Simulation summary

Boltzmann equation in PET-MAD, on a structure that the potential relaxed and DFT didn't run on K3NaCaC3N6 (space group R-3m), temperature: 300 finished: mean lattice thermal conductivity at 300 K by the Boltzmann equation in a learned potential = 1.22 W/(m K), lattice thermal conductivity in its best direction at 300 K by the Boltzmann equation in a learned potential = 1.26 W/(m K), lattice thermal conductivity in its worst direction at 300 K by the Boltzmann equation in a learned potential = 1.15 W/(m K), ratio of the best direction's lattice thermal conductivity to the worst's at 300 K by the Boltzmann equation in a learned potential = 1.10, mean lattice thermal conductivity with one isotope of each element at 300 K by the Boltzmann equation in a learned potential = 1.22 W/(m K), mean width of the phonons, as a share of their frequency, at 300 K by the Boltzmann equation in a learned potential = 6.49 %
Boltzmann equation in PET-MAD, on a structure that the potential relaxed and DFT didn't run on CaO (space group Fm-3m), temperature: 300 finished: mean lattice thermal conductivity at 300 K by the Boltzmann equation in a learned potential = 25.96 W/(m K), lattice thermal conductivity in its best direction at 300 K by the Boltzmann equation in a learned potential = 25.96 W/(m K), lattice thermal conductivity in its worst direction at 300 K by the Boltzmann equation in a learned potential = 25.96 W/(m K), ratio of the best direction's lattice thermal conductivity to the worst's at 300 K by the Boltzmann equation in a learned potential = 1.00, mean lattice thermal conductivity with one isotope of each element at 300 K by the Boltzmann equation in a learned potential = 27.02 W/(m K), mean width of the phonons, as a share of their frequency, at 300 K by the Boltzmann equation in a learned potential = 1.71 %; vs experimental value: CaO (rock salt, Fm-3m): thermal conductivity = 29 W/(m K) (293 K)
Boltzmann equation in PET-MAD, on a structure that the potential relaxed and DFT didn't run on ThBiH (space group P-6m2), temperature: 300 finished: mean lattice thermal conductivity at 300 K by the Boltzmann equation in a learned potential = 8.24 W/(m K), lattice thermal conductivity in its best direction at 300 K by the Boltzmann equation in a learned potential = 11.94 W/(m K), lattice thermal conductivity in its worst direction at 300 K by the Boltzmann equation in a learned potential = 6.39 W/(m K), ratio of the best direction's lattice thermal conductivity to the worst's at 300 K by the Boltzmann equation in a learned potential = 1.87, mean lattice thermal conductivity with one isotope of each element at 300 K by the Boltzmann equation in a learned potential = 8.25 W/(m K), mean width of the phonons, as a share of their frequency, at 300 K by the Boltzmann equation in a learned potential = 1.69 %
Boltzmann equation in PET-MAD, on a structure that the potential relaxed and DFT didn't run on YN (space group P63/mmc), temperature: 300 finished: mean lattice thermal conductivity at 300 K by the Boltzmann equation in a learned potential = 53.76 W/(m K), lattice thermal conductivity in its best direction at 300 K by the Boltzmann equation in a learned potential = 80.36 W/(m K), lattice thermal conductivity in its worst direction at 300 K by the Boltzmann equation in a learned potential = 40.46 W/(m K), ratio of the best direction's lattice thermal conductivity to the worst's at 300 K by the Boltzmann equation in a learned potential = 1.99, mean lattice thermal conductivity with one isotope of each element at 300 K by the Boltzmann equation in a learned potential = 53.77 W/(m K), mean width of the phonons, as a share of their frequency, at 300 K by the Boltzmann equation in a learned potential = 1.16 %
Boltzmann equation in PET-MAD, on a structure that the potential relaxed and DFT didn't run on ZnGaON (space group P3m1), temperature: 300, grain: 20 finished: mean lattice thermal conductivity at 300 K by the Boltzmann equation in a learned potential = 72.85 W/(m K), lattice thermal conductivity in its best direction at 300 K by the Boltzmann equation in a learned potential = 76.70 W/(m K), lattice thermal conductivity in its worst direction at 300 K by the Boltzmann equation in a learned potential = 65.16 W/(m K), ratio of the best direction's lattice thermal conductivity to the worst's at 300 K by the Boltzmann equation in a learned potential = 1.18, mean lattice thermal conductivity with one isotope of each element at 300 K by the Boltzmann equation in a learned potential = 79.57 W/(m K), mean width of the phonons, as a share of their frequency, at 300 K by the Boltzmann equation in a learned potential = 0.70 %
Boltzmann equation in PET-OMat, on a structure that the potential relaxed and DFT didn't run on CsGdO2 (space group P63/mmc), temperature: 300 finished: mean lattice thermal conductivity at 300 K by the Boltzmann equation in a learned potential = 3.83 W/(m K), lattice thermal conductivity in its best direction at 300 K by the Boltzmann equation in a learned potential = 4.46 W/(m K), lattice thermal conductivity in its worst direction at 300 K by the Boltzmann equation in a learned potential = 2.59 W/(m K), ratio of the best direction's lattice thermal conductivity to the worst's at 300 K by the Boltzmann equation in a learned potential = 1.72, mean lattice thermal conductivity with one isotope of each element at 300 K by the Boltzmann equation in a learned potential = 3.84 W/(m K), mean width of the phonons, as a share of their frequency, at 300 K by the Boltzmann equation in a learned potential = 4.02 %
Boltzmann equation in PET-MAD, on a structure that the potential relaxed and DFT didn't run on Cs4Pb3Sn (space group P-43n), temperature: 300 finished: mean lattice thermal conductivity at 300 K by the Boltzmann equation in a learned potential = 0.20 W/(m K), lattice thermal conductivity in its best direction at 300 K by the Boltzmann equation in a learned potential = 0.20 W/(m K), lattice thermal conductivity in its worst direction at 300 K by the Boltzmann equation in a learned potential = 0.20 W/(m K), ratio of the best direction's lattice thermal conductivity to the worst's at 300 K by the Boltzmann equation in a learned potential = 1.00, mean lattice thermal conductivity with one isotope of each element at 300 K by the Boltzmann equation in a learned potential = 0.20 W/(m K), mean width of the phonons, as a share of their frequency, at 300 K by the Boltzmann equation in a learned potential = 5.70 %
Boltzmann equation in PET-MAD, on a structure that the potential relaxed and DFT didn't run on Cd4SiAs4 (space group P21), temperature: 300 finished: mean lattice thermal conductivity at 300 K by the Boltzmann equation in a learned potential = 0.28 W/(m K), lattice thermal conductivity in its best direction at 300 K by the Boltzmann equation in a learned potential = 0.31 W/(m K), lattice thermal conductivity in its worst direction at 300 K by the Boltzmann equation in a learned potential = 0.24 W/(m K), ratio of the best direction's lattice thermal conductivity to the worst's at 300 K by the Boltzmann equation in a learned potential = 1.28, mean lattice thermal conductivity with one isotope of each element at 300 K by the Boltzmann equation in a learned potential = 0.28 W/(m K), mean width of the phonons, as a share of their frequency, at 300 K by the Boltzmann equation in a learned potential = 7.89 %
Boltzmann equation in PET-MAD, on a structure that the potential relaxed and DFT didn't run on ordered Ge0.5Si0.5 (space group P-3m1), temperature: 300 finished: mean lattice thermal conductivity at 300 K by the Boltzmann equation in a learned potential = 37.98 W/(m K), lattice thermal conductivity in its best direction at 300 K by the Boltzmann equation in a learned potential = 46.40 W/(m K), lattice thermal conductivity in its worst direction at 300 K by the Boltzmann equation in a learned potential = 21.14 W/(m K), ratio of the best direction's lattice thermal conductivity to the worst's at 300 K by the Boltzmann equation in a learned potential = 2.20, mean lattice thermal conductivity with one isotope of each element at 300 K by the Boltzmann equation in a learned potential = 41.64 W/(m K), mean width of the phonons, as a share of their frequency, at 300 K by the Boltzmann equation in a learned potential = 0.36 %
Boltzmann equation in PET-OMat, on a structure that the potential relaxed and DFT didn't run on Ni10Ge3O16 (space group R-3m), temperature: 300 (remark: without scattering by spins) finished: mean lattice thermal conductivity at 300 K by the Boltzmann equation in a learned potential = 13.34 W/(m K), lattice thermal conductivity in its best direction at 300 K by the Boltzmann equation in a learned potential = 14.47 W/(m K), lattice thermal conductivity in its worst direction at 300 K by the Boltzmann equation in a learned potential = 12.77 W/(m K), ratio of the best direction's lattice thermal conductivity to the worst's at 300 K by the Boltzmann equation in a learned potential = 1.13, mean lattice thermal conductivity with one isotope of each element at 300 K by the Boltzmann equation in a learned potential = 13.57 W/(m K), lattice thermal conductivity along a at 300 K by the Boltzmann equation in a learned potential = 12.77 W/(m K)
Boltzmann equation in PET-OMat, on a structure that the potential relaxed and DFT didn't run on Nd4Ti3O12 (space group R-3), temperature: 300 finished: mean lattice thermal conductivity at 300 K by the Boltzmann equation in a learned potential = 1.71 W/(m K), lattice thermal conductivity in its best direction at 300 K by the Boltzmann equation in a learned potential = 1.90 W/(m K), lattice thermal conductivity in its worst direction at 300 K by the Boltzmann equation in a learned potential = 1.33 W/(m K), ratio of the best direction's lattice thermal conductivity to the worst's at 300 K by the Boltzmann equation in a learned potential = 1.43, mean lattice thermal conductivity with one isotope of each element at 300 K by the Boltzmann equation in a learned potential = 1.71 W/(m K), mean width of the phonons, as a share of their frequency, at 300 K by the Boltzmann equation in a learned potential = 5.90 %
Boltzmann equation in PET-MAD, on a structure that the potential relaxed and DFT didn't run on ordered Ga0.25Al0.75As (space group P-43m), temperature: 300 finished: mean lattice thermal conductivity at 300 K by the Boltzmann equation in a learned potential = 44.16 W/(m K), lattice thermal conductivity in its best direction at 300 K by the Boltzmann equation in a learned potential = 44.16 W/(m K), lattice thermal conductivity in its worst direction at 300 K by the Boltzmann equation in a learned potential = 44.16 W/(m K), ratio of the best direction's lattice thermal conductivity to the worst's at 300 K by the Boltzmann equation in a learned potential = 1.00, mean lattice thermal conductivity with one isotope of each element at 300 K by the Boltzmann equation in a learned potential = 44.81 W/(m K), mean width of the phonons, as a share of their frequency, at 300 K by the Boltzmann equation in a learned potential = 0.40 %
Boltzmann equation in PET-MAD, on a structure that the potential relaxed and DFT didn't run on ordered CuGa0.5Al0.5Se2 (space group P-4m2), temperature: 300 finished: mean lattice thermal conductivity at 300 K by the Boltzmann equation in a learned potential = 6.53 W/(m K), lattice thermal conductivity in its best direction at 300 K by the Boltzmann equation in a learned potential = 7.03 W/(m K), lattice thermal conductivity in its worst direction at 300 K by the Boltzmann equation in a learned potential = 5.53 W/(m K), ratio of the best direction's lattice thermal conductivity to the worst's at 300 K by the Boltzmann equation in a learned potential = 1.27, mean lattice thermal conductivity with one isotope of each element at 300 K by the Boltzmann equation in a learned potential = 6.62 W/(m K), mean width of the phonons, as a share of their frequency, at 300 K by the Boltzmann equation in a learned potential = 2.06 %
Boltzmann equation in PET-MAD, on a structure that the potential relaxed and DFT didn't run on ScTa3S6 (space group R32), temperature: 300 finished: mean lattice thermal conductivity at 300 K by the Boltzmann equation in a learned potential = 19.45 W/(m K), lattice thermal conductivity in its best direction at 300 K by the Boltzmann equation in a learned potential = 24.72 W/(m K), lattice thermal conductivity in its worst direction at 300 K by the Boltzmann equation in a learned potential = 8.92 W/(m K), ratio of the best direction's lattice thermal conductivity to the worst's at 300 K by the Boltzmann equation in a learned potential = 2.77, mean lattice thermal conductivity with one isotope of each element at 300 K by the Boltzmann equation in a learned potential = 19.57 W/(m K), mean width of the phonons, as a share of their frequency, at 300 K by the Boltzmann equation in a learned potential = 0.53 %
Boltzmann equation in PET-MAD, on a structure that the potential relaxed and DFT didn't run on TlBaPO4 (space group Pnma), temperature: 300 finished: mean lattice thermal conductivity at 300 K by the Boltzmann equation in a learned potential = 0.75 W/(m K), lattice thermal conductivity in its best direction at 300 K by the Boltzmann equation in a learned potential = 0.92 W/(m K), lattice thermal conductivity in its worst direction at 300 K by the Boltzmann equation in a learned potential = 0.57 W/(m K), ratio of the best direction's lattice thermal conductivity to the worst's at 300 K by the Boltzmann equation in a learned potential = 1.59, mean lattice thermal conductivity with one isotope of each element at 300 K by the Boltzmann equation in a learned potential = 0.75 W/(m K), mean width of the phonons, as a share of their frequency, at 300 K by the Boltzmann equation in a learned potential = 5.60 %
Boltzmann equation in PET-MAD, on a structure that the potential relaxed and DFT didn't run on VFeRuAl (space group F-43m), temperature: 300 finished: mean lattice thermal conductivity at 300 K by the Boltzmann equation in a learned potential = 35.00 W/(m K), lattice thermal conductivity in its best direction at 300 K by the Boltzmann equation in a learned potential = 35.00 W/(m K), lattice thermal conductivity in its worst direction at 300 K by the Boltzmann equation in a learned potential = 35.00 W/(m K), ratio of the best direction's lattice thermal conductivity to the worst's at 300 K by the Boltzmann equation in a learned potential = 1.00, mean lattice thermal conductivity with one isotope of each element at 300 K by the Boltzmann equation in a learned potential = 38.25 W/(m K), mean width of the phonons, as a share of their frequency, at 300 K by the Boltzmann equation in a learned potential = 0.30 %